formula  space group  theory  Poisson's ratio (Voigt–Reuss–Hill average)  aggregate compressional wave velocity VP [km/s]  vt (polycrystal) [km/s]  Debye temperature (elastic) [K]
CsK2P  Fm-3m, no. 225  AM05  0.280  3.117  1.722  177.1